1. B_i in an Ru(0001)/a-Al2O3/Ru(0001) stack, 1.5 Å from the electrode's outer plane at interface 1, 10.5×10¹³ per cm²: hybrid DFT (HSE06) (remark: one site in one model; run without spin) number of Bader electrons that the electrode gains from the defect 0.93, Bader charge of the B atom 1.53 e